Calculated properties

2H-aluminium nitride, Al vacancy defect paired with a substitutional Ge impurity at the Al site, charge +1, spin 3/2, about Cs symmetry, nucleus: N with 3 Al at 1.88 Å, 3.48 Å from the atom with the most spin; DFT-HSE06; isotropic part of the nitrogen-14 hyperfine tensor 8.82 MHz; ¹⁴N anisotropic hyperfine constant b (A∥ = a + 2b) 12.2 MHz; ¹⁴N quadrupole coupling constant e²qQ/h 5.42 MHz; asymmetry of the EFG tensor 0.01; N↑ − N↓ in the atom's Voronoi cell 0.809 electrons; local s-channel spin population (PAW-sphere projection) 0.020 electrons
hexagonal gallium mononitride, substitutional Li impurity at the Ga site paired with a substitutional F impurity at the N site, charge +1, spin 1/2, about Cs symmetry, nucleus: N with 4 Ga at 1.94 to 1.95 Å, 3.0 Å from the atom with the most spin; PBEsol on HSE06 geometries; isotropic part of the nitrogen-14 hyperfine tensor 2.10 MHz; ¹⁴N anisotropic hyperfine constant b (A∥ = a + 2b) 2.85 MHz; ¹⁴N quadrupole coupling constant e²qQ/h 0.36 MHz; N↑ − N↓ in the atom's Voronoi cell 0.053 electrons